Simulation summary

When a neutral In vacancy (site 7 of 7) in In7AlAs5Sb3 (Pm) (32-atom cell, from the pure elements) is calculated with DFT (PBEsol), the formation energy is 2.28 eV.
We ran DFT (LDA) on neutral antimony on the phosphorus site in In4PAs2Sb (#111) (32-atom cell, from the pure elements) (remark: doubtful: it includes the strain energy of another functional's geometry) and found that its formation energy is -0.03 eV.
When a neutral vacant zirconium site (site 3 of 4) in Sr4Zr4O11 (#1) (38-atom cell, from the pure elements) is calculated with DFT (r2SCAN), the formation energy is 1.71 eV.
When a neutral Sc-on-V antisite in ScV4Al8 (I4/mmm) (26-atom cell, from the pure elements) is calculated with DFT (r2SCAN) (remark: doubtful: the cells may be in different spin or electronic states, so their differences needn't come from the stated change), the formation energy is 0.51 eV.
When a neutral vacant aluminum site (next to 6 Al, 2 Rh and 4 W) in W2RhAl5 (#123) (32-atom cell, from the pure elements) is calculated with DFT (PBEsol) (remark: doubtful), the formation energy is 2.20 eV.
We ran TM on a neutral vacant cesium site in CsNiC2N2Cl (#139) (28-atom cell, from the pure elements) (remark: doubtful: it includes the strain energy of another functional's geometry) and found that its formation energy is 4.42 eV.
When neutral copper on the yttrium site in Y2CuSe (#166) (28-atom cell, from the pure elements) is calculated with r2SCAN+SOC, the formation energy is 2.30 eV.
When a neutral vacant molybdenum site (next to 4 Al, 9 Mo and 1 Ti) in TiMo5Al2 (#166) (32-atom cell, from the pure elements) is calculated with DFT (LDA) (remark: doubtful: it includes the strain energy of another functional's geometry), the formation energy is 0.82 eV.
We ran hybrid DFT (HSE06) on a neutral oxygen interstitial in ScPt2Sn (#194) (32-atom cell, from the pure elements) (remark: doubtful: it includes the strain energy of another functional's geometry) and found that its formation energy is -1.40 eV.
When a neutral vacant rubidium site (12-fold site) in Rb3NaBe2F8 (#164) (28-atom cell, from the pure elements) is calculated with r2SCAN+D4, the formation energy is 7.48 eV.
We ran vdW-DF on a neutral Ga interstitial in Zr2GaN (P63/mmc) (32-atom cell, from the pure elements) (remark: doubtful: it includes the strain energy of another functional's geometry) and found that its formation energy is 1.04 eV.
We ran hybrid DFT (HSE06) on a neutral vacant scandium site in ScCoH3 (#63) (40-atom cell, from the pure elements) (remark: doubtful: it includes the strain energy of another functional's geometry) and found that its formation energy is 4.43 eV.
We ran r2SCAN+SOC on a neutral Al vacancy (5-fold site) in Ba2Au2Al6Si3 (I4mm) (26-atom cell, from the pure elements) (remark: doubtful: it includes the strain energy of another functional's geometry) and found that its formation energy is 0.98 eV.
When a neutral oxygen interstitial in Ba2BiTaO6 (#148) (40-atom cell, from the pure elements) is calculated with optB88-vdW (remark: doubtful: it includes the strain energy of another functional's geometry), the formation energy is 0.71 eV.
When a neutral Zn vacancy (site 1 of 8) in Zn4S2SeTe (P3m1) (48-atom cell, from the pure elements) is calculated with DFT (LDA) (remark: doubtful: it includes the strain energy of another functional's geometry), the formation energy is 2.17 eV.
When neutral silver on the nickel site in Mg2NiAg (#123) (32-atom cell, from the pure elements) is calculated with MS1 (remark: doubtful: it includes the strain energy of another functional's geometry), the formation energy is -0.23 eV.